First-principles data

ZrSn2Se6 (P-31m), sheet, 2 layers by rVV10 (remark: doubtful: the cells may differ in a second way, such as a distortion that only some of them made, so their differences needn't come from the stated change) => cleavage energy 0.35 J/m2
Co2GaGe (Fm-3m, #225), neutral gallium vacancy (VGa), relative to the pure elements, supercell of 32 atoms by r²SCAN (remark: doubtful) => energy of formation 0.92 eV
KCuTe(11-20) surface (P6_3/mmc, #194), 8.8 Å slab by HSE12s => E_vac − E_CBM 2.19 eV
InMn2GaO6 (R3, #146), fluorine at the oxygen position (FO) (3-fold site), 1/24 substitution by r²SCAN => M_tot per cell 33 μ_B, maximum site-projected spin moment 4.175 μ_B
V2Ru3Fe3 (R3m), Ti substituting for V (14-fold site), 1 in 8 by PBEsol => unit cell dimension a 4.144 Å, cell parameter along the c axis 20.30 Å, mean dopant-site bond length (CN = 14) 2.710 Å, atomic volume change ΔΩ/Ω_0 0.520 %
Ba4ScNb3O12 (Im-3m, #229), neutral barium vacancy (VBa), relative to the pure elements, supercell of 40 atoms by HSE06 (remark: doubtful: it includes the strain energy of another functional's geometry) => energy of formation 2.67 eV
AlSb (aluminum antimonide) (F-43m, #216), hafnium at the aluminum position (HfAl), 1/27 substitution by LDA (remark: doubtful: it includes the strain energy of another functional's geometry) => substitution energy E_sub 1.78 eV
AuCu4 (I4/mmm, #139) by HSE06 (remark: doubtful: it includes the strain energy of another functional's geometry) => E_form 0.00 eV/atom
Sc4Ge2Sb (I-42d, #122) by SCAN+rVV10 => density of states N(E) averaged over approximately E_F ± 0.4 eV 0.720 states/eV per atom
CdZn3O4 (Pm), neutral Cd vacancy (site 1 of 2), 32-atom cell by r²SCAN => average nearest-neighbor outward relaxation at the defect site 0.114 Å, maximum atomic displacement in the host lattice 0.261 Å
TaNi2Al, film, in (110) orientation,, approx. thickness 13 Å, Co instead of the outermost Ni by HSE06 => density of states N(E) averaged over approximately E_F ± 0.2 eV 0.411 states/eV per atom
AlB2-type ScB2 (P6/mmm) by r²SCAN => unit cell dimension a 3.143 Å, cell parameter along the c axis 3.525 Å [experiment: a = 3.146, c = 3.518 Å (hexagonal)]
Y5RuCu4 (P4/mmm), (101) surface, 10.0 Å film by PBEsol (remark: doubtful) => density of states N(E) averaged over approximately E_F ± 0.2 eV 0.827 states/eV per atom
FePtNi3 (Cm, #8) by r²SCAN => net magnetic moment μ 1.09 μB per atom
BaAlInPo4 (I222, #23) by PBEsol => directionally averaged hole effective mass (harmonic mean) 0.170 m_0, G_H 13.86 GPa, Hill Young's modulus E_H 34.78 GPa, highest Γ-point phonon frequency of the simulation cell 268.1 cm^-1, mixing enthalpy with respect to I422 BaAl2Po4 and I422 BaIn2Po4 1.833 meV/atom, ν_H 0.254
LaMn2SiN (Cmcm), (100) surface, 3.8 Å film by r²SCAN (remark: not the ground state; doubtful: it includes the strain energy of another functional's geometry) => surface energy σ 1.55 J/m2
Bi2CuO4 (copper bismuth oxide) (I4/mmm, #139), aluminum at the copper position (AlCu), 1/5 substitution by r2SCAN+D3(BJ)-ATM => density of states N(E) averaged over approximately E_F ± 0.4 eV 0.089 states/eV per atom
CdZn5Te6 (P3m1, #156), aluminum at the zinc position (AlZn) (site 4 of 5), 1/15 substitution by HSE06 => calculated largest eigenvalue gap in the neighborhood of the Fermi level 1.546 eV, calculated ε(lowest unoccupied) − ε(highest occupied) 0.000 eV
AgCu2BiF8 (I422, #97), neutral silver self-interstitial (Ag_i), relative to the pure elements, supercell of 24 atoms by r2SCAN+D3(BJ) => energy of formation 1.54 eV
Cd3STe2(11-20) surface (P3m1, #156), 8.9 Å slab by r²SCAN => E_vac − E_CBM 3.92 eV
TiCu2Al (Fm-3m), Na substituting for Cu, 1 in 16 by TM => density of states N(E) averaged over approximately E_F ± 0.4 eV 0.459 states/eV per atom
SrMg2PtIn (I4mm, #107), neutral strontium vacancy (VSr), periodic cell with 25 atoms by WC => density of states N(E) averaged over approximately E_F ± 0.4 eV 0.471 states/eV per atom
Hf2RhZn, film, in (110) orientation,, approx. thickness 9 Å, Ir instead of the outermost Rh by HSEsol => work function φ 4.33 eV
MoVSe2Te2 (P3m1, #156) by rVV10 => density of states N(E) averaged over approximately E_F ± 0.4 eV 0.299 states/eV per atom, spin polarisation near the Fermi level -26.15 %, maximum site-projected spin moment 0.864 μ_B